| crystal | symmetry | theory | result |
|---|---|---|---|
| PtSe2 (platinum(IV) selenide) | Pnnm, No. 58 | HSE06 | density of electronic states g(E) within roughly 0.2 eV on either side of the Fermi level 0.333 states/eV per atom |
| Ge6SiC | P3m1, No. 156 | N12 | V/N 19.5 A^3/atom |